Calculations on an O atom (of a hydroxyl; neighbours Ga at 1.95 Å (which has 4 O), Zn at 2.07 Å (5 O), Zn at 2.36 Å (5 O); H at 0.968 Å; 0.97 Å from the defect) at interstitial H (charge +1; as a hydroxyl; nearest metals Ga at 2.3 Å, Zn at 2.6 Å, Zn at 2.9 Å, Zn at 3.6 Å and Zn at 3.6 Å) in low-density non-crystalline InGaZnO4 (mass density 5.53 g/cm³) (1 eV broadening, energy scale calibrated to ZnO's measured peak) with r2SCAN with a full core hole (remark: not checked against measurements; a learned potential made the glass; includes a lasting rearrangement of the glass) yield a peak cross-section of the O K-edge absorption (1st of 3 peaks) of 1.83 Mb, a peak cross-section of the O K-edge absorption (2nd of 3 peaks) of 0.75 Mb and a peak cross-section of the O K-edge absorption (3rd of 3 peaks) of 0.52 Mb.